First-principles data

Pd2Si (P-62m), Fe2P-type structure, in tension along [0001], other stresses relaxed; RPBE (remark: not checked against measurements; in r2SCAN an instability sets in before the peak); engineering tensile strain at peak stress 40 %
Pd₂Al₃ (P3̄m1, trigonal), D5_13, tensile loading in the [101̄0] direction under uniaxial stress; DFT-PBEsol (remark: not checked against measurements); engineering tensile strain at peak stress 17.5 %
InP (P6₃mc, hexagonal), WZ, [0001] tension, other σij = 0; RPBE (remark: not checked against measurements); engineering tensile strain at peak stress 15 %
NbSi₂ (P6₂22, hexagonal), C40, tension ∥ [21̄1̄0], all other σij = 0; DFT-PBEsol (remark: not checked against measurements); engineering tensile strain at peak stress 20 %